First-principles data

According to PBEsol+SOC, Y2SiSe in P4/mmm has a density of states within about 0.2 eV of the Fermi energy of 0.218 states/eV per atom and an average band velocity magnitude at EF of 5.381 10⁵ m/s.
At the r2SCAN+rVV10 level, Ga2Se2Te in R-3m shows a density of states within about 0.2 eV of the Fermi energy of 0.256 states/eV per atom.
According to DFT (r2SCAN), ordered Si0.5Sn0.5 in R-3m has a density of states within about 0.2 eV of the Fermi energy of 0.181 states/eV per atom and an average band velocity magnitude at EF of 4.490 10⁵ m/s.
According to r2SCAN+SOC, RuTiCN in Pmm2 has a density of states within about 0.2 eV of the Fermi energy of 0.578 states/eV per atom and an average band velocity magnitude at EF of 2.115 10⁵ m/s.
According to DFT (PBEsol), L12 Ni3Mn in Pm-3m (-2% uniaxial deformation along [110]) has a density of states within about 0.2 eV of the Fermi energy of 1.150 states/eV per atom, an average band velocity magnitude at EF of 2.351 10⁵ m/s, a spin polarization P close to the Fermi level of 15.12 %, a maximum local spin moment of 3.009 μB, a ΔE vs. the undeformed cell of 4.274 meV atom⁻¹ and a tension-positive uniaxial stress of -6.510 GPa. In experiments on unstrained Ni3Mn (Pm-3m), the ordered moment is 3.18 μB (for Mn, ordered alloy, average Mn moment).
According to DFT (PBEsol), aluminium antimonide in P6_3/mmc ((0001) plane strained biaxially by -2%) has a density of states within about 0.2 eV of the Fermi energy of 0.395 states/eV per atom, an average band velocity magnitude at EF of 7.649 10⁵ m/s and an average of the two in-plane principal stresses (tension taken as positive) of -1.342 GPa.
At the DFT (PBEsol) level, purple plague (AuAl2) in Fm-3m shows a density of states within about 0.2 eV of the Fermi energy of 0.303 states/eV per atom and an average band velocity magnitude at EF of 10.98 10⁵ m/s.
At the optB88-vdW level, LaTi2Zn in P4/mmm (remark: doubtful) shows a density of states within about 0.2 eV of the Fermi energy of 0.914 states/eV per atom.
According to HISS+SOC, IrLa in Cmcm has a density of states within about 0.2 eV of the Fermi energy of 0.178 states/eV per atom and an average band velocity magnitude at EF of 2.860 10⁵ m/s.
At the TM level, MoV4 in R-3m (at 4 GPa) (remark: doubtful: the cell isn't fully relaxed) shows a density of states within about 0.2 eV of the Fermi energy of 1.399 states/eV per atom.
At the hybrid DFT (HSE06) level, Ga3PdIr2 in P4/mmm (shear strain of +3% between the [100] and [001] directions) shows a density of states within about 0.2 eV of the Fermi energy of 0.199 states/eV per atom, a ΔE vs. the undeformed cell of 2.685 meV atom⁻¹ and a shear stress component of 1.818 GPa.
At the r2SCAN+rVV10 level, Sn3S3Se2Te in P3m1 (on the lattice of Zr3S3Se2Te) shows a density of states within about 0.2 eV of the Fermi energy of 0.152 states/eV per atom.
At the HSE12 level, InB3As4 in R3m (at 10 GPa) shows a density of states within about 0.2 eV of the Fermi energy of 0.123 states/eV per atom.
At the DFT (PBEsol) level, SnGe3 in R3m shows a density of states within about 0.2 eV of the Fermi energy of 0.066 states/eV per atom.
At the DFT-LDA level, Cu3V in Fm-3m shows a density of states within about 0.2 eV of the Fermi energy of 0.556 states/eV per atom and an average band velocity magnitude at EF of 2.780 10⁵ m/s.
According to OFR2, Cu2PtTi in P4/mmm has a density of states within about 0.2 eV of the Fermi energy of 1.290 states/eV per atom and an average band velocity magnitude at EF of 2.398 10⁵ m/s.
At the r2SCAN+SOC level, CuHf2Ge in P4/mmm shows a density of states within about 0.2 eV of the Fermi energy of 0.691 states/eV per atom.
At the r2SCAN+rVV10 level, 2H-NbSe2 in P63/mmc (+3% biaxial strain in the (0001) plane) shows a density of states within about 0.2 eV of the Fermi energy of 1.030 states/eV per atom, a ΔE vs. the undeformed cell of 23.25 meV atom⁻¹ and an average of the two in-plane principal stresses (tension taken as positive) of 5.186 GPa.
At the vdW-DF-C09 level, LiNiBa2 in R3m shows a density of states within about 0.2 eV of the Fermi energy of 0.920 states/eV per atom and an average band velocity magnitude at EF of 2.716 10⁵ m/s.
According to MS-B86bl, ZrY2N3 in P-3m1 (at 12 GPa) has a density of states within about 0.2 eV of the Fermi energy of 0.175 states/eV per atom.
According to rSCAN, ZrCrCN in R3m (remark: not the ground state) has a density of states within about 0.2 eV of the Fermi energy of 0.266 states/eV per atom, an average band velocity magnitude at EF of 3.905 10⁵ m/s, a spin polarization P close to the Fermi level of 57.21 % and a maximum local spin moment of 2.752 μB.
At the WC level, ZnNb2C in P6_3/mmc (+2% biaxial (10-10) strain at constant perpendicular cell length) shows a density of states within about 0.2 eV of the Fermi energy of 0.408 states/eV per atom, a ΔE vs. the undeformed cell of 13.80 meV atom⁻¹ and an average of the two in-plane principal stresses (tension taken as positive) of 7.108 GPa.
According to DFT-LDA, SnMgLi2Te4 in P2/m has a density of states within about 0.2 eV of the Fermi energy of 0.498 states/eV per atom.
According to hybrid DFT (HSE06), AgPdRhTi in Pmmm (in the unit cell of ZrRhPdAg) has a density of states within about 0.2 eV of the Fermi energy of 0.217 states/eV per atom and an average band velocity magnitude at EF of 3.968 10⁵ m/s.